According to r2SCAN, ZrPdSi (Pnma, orthorhombic) has a longest Zr–neighbour distance in the first coordination sphere of 3.481 Å.

According to HSE06, Mg7Sn (P-6m2, hexagonal) (remark: doubtful) has a near-Fermi-level density of states (DOS, window half-width ≈ 0.2 eV) of 0.283 states/eV per atom.

According to PBEsol, AgInSnTe4 (I-4, tetragonal) has a m_e* of 0.05 m₀.

At the r2SCAN level, Fe2Pd5Ni3 (C2/m, monoclinic) shows a net spin moment of 1.02 μB per atom.

At the r2SCAN level, NbAl6 (C2/m, monoclinic) (+1.6% uniaxial deformation along [001], cell otherwise fixed) shows a nearest-neighbor distance averaged over all atoms of 2.779 Å, a minimum first-shell distance around Nb of 2.823 Å and a longest Nb–neighbour distance in the first coordination sphere of 2.876 Å.

According to r2SCAN, MoAsP (Pca2_1, orthorhombic) (biaxial ε_∥ = -1%, (001) plane) has a V/N of 15.7 Å³/atom.

At the PET-OMat-S (machine-learned potential) level, Gd2Cu2S5 (P42/m) shows a minimum optical phonon frequency ω_min at the Γ point (imaginary modes negative) of 46.59 1/cm.

At the PET-MAD-S 1.6 (machine-learned potential) level, Ca2SrAl2As4 (C2/m) shows a formation energy of -1.03 eV/atom.